Simulation summary

Task: estimate the HSE06 hybrid DFT result for cation-codoped polar orthorhombic ZrO2 containing Y (3.12% of cation sites) and V (3.12% of cation sites) (stress-free, one quasi-random Zr30YVO64 cell) (remark: not checked against measurements).
Answer: Hill bulk modulus 186 GPa and Hill shear modulus 95 GPa